Within r2SCAN+rVV10//rev-vdW-DF2, on Mo(321), the step Mo(cyclo-C(CHCH3)CHCHCHCHCH)(a) → Mo(a) + cyclo-C(CHCH3)CHCHCHCHCH(a) (remark: this method puts whole depositions too far uphill) is found to have a reaction energy with each species adsorbed separately of -0.25 eV. The reaction HfCpCl3 → HfCl3* + C5H5* (HfCpCl3 = trichloro(cyclopentadienyl)hafnium) on bare Cu(111) (0.88 nm² cell) was studied in r2SCAN+rVV10 (remark: not checked against measurements), where its reaction energy from the separated reactants to the adsorbed products equals -1.06 eV.